DFT results

## SnIr2O6 (C2/m)
DFT-HSE06 results
calculated lowest direct bandgap: 1.56 eV

## (130) Zr3AlO surface (Cmcm)
DFT-r2SCAN results
DFT-r2SCAN adsorption energy of atomic fluorine: -2.913 eV

## Ba2PdGe3 (Fmmm)
DFT-PBEsol results
magnetic moment per atom: 0.00 μB per atom

## (110) chalcopyrite silver gallium selenide surface (I-42d)
HSE06, as a correction to r2SCAN+rVV10 results
IP_HSE06: 5.99 eV
depth of the HSE06 conduction band edge below the vacuum level at the most stable surface: 4.47 eV

## (110) ZrCu2Zn surface (Fm-3m)
DFT-r2SCAN results
r2SCAN molecular adsorption energy of H2O: -1.11 eV

## Mg17GaAl11 (Cm), interstitial He atom (He_i)
DFT-r2SCAN results
E_bind (single He interstitial): -1.80 eV
ΔV on adding one He atom: 12.7 Å³
total magnetic moment of the cell with one extra He atom relative to the pristine cell: 0.00 μ_B

## CdZn3Se4 (P-43m), neutral vacant Zn site (Va_Zn), Zn-rich
DFT-r2SCAN results
formation energy E_f: 3.74 eV

## Th3CoSi2 (Pnma)
DFT-r2SCAN results
calculated density: 9.56 g/cm³
signed distance to the hull of all other phases (positive above): 3 meV/atom
cohesion energy: 5.91 eV per atom
N(EF): 0.61 per eV per atom